[PBE+D3(BJ)] ordered Mg0.5Cd0.5Cl2 (space group C2/m): mean atomic volume = 23 A^3/atom